Computed values

Task: estimate the PET-OMat-S (machine-learned potential) result for MgMoN2 (space group No. 194) (+2% axial strain in the [0001] direction).
Answer: strain energy Es 5.368 meV/atom and σ (uniaxial, tension positive) 8.772 GPa

Task: estimate the PET-OMat-S (machine-learned potential) result for tetragonal yttrium disilicide (-3% axial strain in the [100] direction).
Answer: strain energy Es 2.742 meV/atom and σ (uniaxial, tension positive) -1.818 GPa

Q: What does DFT-LDA give for K2Na2OSe (space group No. 99) (under biaxial strain of -1.6% in the (100) plane)?
A: The strain energy Es is 2.529 meV/atom and the average in-plane normal stress (+ tensile, − compressive) is -1.270 GPa.

Q: What does mBEEF give for ScGa2AlN4 (space group No. 38) (+1.5% strain along [100], no Poisson relaxation)?
A: The strain energy Es is 2.702 meV/atom and the σ (uniaxial, tension positive) is 5.295 GPa.

Task: estimate the DFT (r2SCAN) result for MgCd4S2Se3 (space group R3m) (-4.5% uniaxial strain along [0001]).
Answer: strain energy Es 10.79 meV/atom and σ (uniaxial, tension positive) -2.741 GPa

Q: What does r²SCAN+rVV10 give for Sr3CaBr8 (space group I4/mmm) (+3% uniaxial strain along [001])?
A: The strain energy Es is 5.609 meV/atom and the σ (uniaxial, tension positive) is 1.823 GPa.

Q: What does PET-OMAD-S+D3(BJ) (machine-learned potential) give for Cs2SeI4 (space group No. 139) (under biaxial strain of -3% in the (001) plane)?
A: The strain energy Es is 6.606 meV/atom and the average in-plane normal stress (+ tensile, − compressive) is -0.928 GPa.

Q: What does MACE-MPA-0+D3(BJ) (machine-learned potential) give for magnesium metagermanate ilmenite (under biaxial strain of +1.5% in the (10-10) plane)?
A: The strain energy Es is 4.495 meV/atom and the average in-plane normal stress (+ tensile, − compressive) is 4.742 GPa.